First-principles data

E-phase TiNiSi, r2SCAN structure, axes b < a < c; LAK + Boltzmann transport with a constant mean free path (remark: the same calculation in r2SCAN missed its lab check); ordinary Hall effect (OHE) coefficient in a weak a-axis magnetic field at 295 K (negative for electrons): -143 ×10⁻¹⁰ m³/C; weak-field ordinary Hall coefficient at 295 K with the magnetic field along the b axis: 51.1 ×10⁻¹⁰ m³/C; ordinary weak-field Hall coefficient at 295 K with the field along the c axis (negative for electron-like carriers): 38.3 ×10⁻¹⁰ m³/C; 295 K ordinary Hall coeff. (low field, avg. over directions, − for electrons, + for holes): -17.9 ×10⁻¹⁰ m³/C